First-principles data

We ran PBEsol on AlGaMgO4 (R3m) (biaxially strained by +2.4% in the (11-20) plane, cell otherwise fixed) and found that its mean electron effective mass is 0.29 m_e.
When MgPbS2 (P4/mmm) is calculated with r²SCAN, the volume is 23 Å³/atom.